Simulation summary

compound; symmetry; case; functional; strain perpendicular to both the pulling direction and [001] at 1% axial extension [%]; strain perpendicular to both the pulling direction and [001] at 2.5% axial extension [%]; strain perpendicular to both the pulling direction and [001] at 5% axial extension [%]; strain perpendicular to both the pulling direction and [001] at 7.5% axial extension [%]
Al3Ru2; I4/mmm, No. 139; Os2Al3-type structure, in tension along [110], other stresses relaxed; r²SCAN; -0.2; -0.4; -0.8; -1.1